Simulation summary

a free-standing (011) film of 8 cation layers cut from polar orthorhombic (Pca21) ZrO2, polar axis c, with 1 × (3 O replaced by 2 N) on each face per 38 Å² cell by PBEsol on r²SCAN+rVV10 geometries (remark: not checked against measurements; includes the effect of the field from its faces' net charge; it may have no barrier to the lower form; only metastable) → area-normalized excess energy ΔE/2A (average of both faces, relative to the crystal and free NH3 and H2O at 0 K) 3.195 J/m^2, ΔE vs. bulk m-phase (P21/c) and free NH3 and H2O at 0 K 995.5 meV per cation
isolated slab with 5 metal-atom layers built from bulk ferroelectric Pca21 Hf0.5Zr0.5O2 in the (111) orientation, polarized along c, alternating planes of hafnium and zirconium, 1 oxygen per 45 Å² of each face exchanged for 2 chlorine apiece by r²SCAN+rVV10 (remark: not checked against measurements; includes the effect of the field from its faces' net charge; it may have no barrier to the lower form; only metastable) → area-normalized excess energy ΔE/2A (average of both faces, relative to the crystal and free HCl and H2O at 0 K) 0.965 J/m^2, ΔE vs. bulk m-phase (P21/c) and free HCl and H2O at 0 K 312.1 meV per cation, reaction energy ΔEr of the pristine film with HCl, releasing H2O, per O replaced by 2 Cl (negative if favourable) -1.975 eV, E_rel with respect to the lowest minimum located for this film 12 meV per cation
isolated slab with 4 metal-atom layers built from bulk ferroelectric Pca21 HfO2 in the (100) orientation, c as the polar axis, lateral cell dimensions optimized, areas of the unrelaxed slab, no adsorbates by PBEsol on r²SCAN+rVV10 geometries (remark: not checked against measurements; the film left that phase as it relaxed, and what it became depends on the search) → slab energy in excess of the bulk crystal divided by the total area of both surfaces 1.081 J/m^2, energy above the bulk monoclinic (P21/c) polymorph 486.2 meV per cation, magnitude of the vacuum potential step across the slab 0.00 eV